Calculated properties

We ran vdW-DF-cx on Hf2N2S (P-3m1) (+0.75% uniaxial strain along [0001]) and found that its calculated band gap is 0.80 eV. We ran DFT (PBEsol) on Y$_4$Au$_3$Li (P4/mmm) and found that its density of states within about 0.2 eV of the Fermi level is 0.689 states/eV per atom, its shear modulus (Hill average) is 31.68 GPa, its Young's modulus (Hill average) is 81.81 GPa, its elastic constant C11 is 111.3 GPa, its elastic constant C12 is 52.77 GPa and its elastic constant C13 is 44.51 GPa. When MgC2 (P42/mnm) is calculated with HSE06+BSE, the refractive index at 589 nm with excitons is 2.105. When BaAgAuF6 (C2) is calculated with HSE06 hybrid DFT, the calculated band gap is 2.64 eV. We ran r2SCAN+D3(BJ) on Zr$_2$TiS$_3$H$_3$Br$_3$ (Cm) and found that its calculated band gap is 1.61 eV. When SrZn$_5$ (F$\bar{4}$3m) is calculated with DFT (PBEsol) (remark: without LO-TO splitting), the top optical phonon is 207 cm-1. We ran DFT (PBEsol) on InAl$_2$PAs$_2$ (I$\bar{4}$m2) and found that its elastic constant C13 is 54.76 GPa, its elastic constant C33 is 99.73 GPa, its elastic constant C44 is 45.99 GPa, its Poisson's ratio (Hill average) is 0.284, its Vickers hardness (empirical estimate) is 5.393 GPa and its longitudinal speed of sound in a polycrystal is 5.380 km/s. When RbBTiO$_4$ (F$\bar{4}$3m) is calculated with r2SCAN meta-GGA, the calculated smallest direct gap is 4.631 eV. When NbRuBi (F$\bar{4}$3m) is calculated with DFT-LDA, the volume is 19.7 Å³/atom. When BaSrCaS$_3$ (C2/m) is calculated with HISS (remark: doubtful), the mean electron mass is 0.42 m_e. We ran DFT (PBEsol) on Ta$_3$Nb$_3$Pt$_2$ (Pmm2) (remark: doubtful) and found that its electron-phonon coupling constant λ is 1.713 and its electrons' mean free path at 300 K is 0.757 nm. We ran DFT (PBEsol) on TiAu4 (I4/m) (+1.5% uniaxial strain along [100], other dimensions held) (remark: without LO-TO splitting) and found that its top optical phonon is 202 cm-1. We ran B1WC on MgNb$_2$S$_6$ (C2/m) (with the lattice vectors of MgV$_2$S$_6$) and found that its calculated band gap is 1.96 eV. When Sc$_3$InAlN$_5$ (Imm2) is calculated with DFT (PBEsol), the volume is 10.9 Å³/atom. We ran DFT (PBEsol) on YPt3B (P4mm) and found that its phonon-limited resistivity at 300 K is 9.9 μΩ cm. We ran r2SCAN+rVV10 on Mg$_4$HgS$_2$Se$_3$ (R3m) and found that its volume is 25.2 Å³/atom.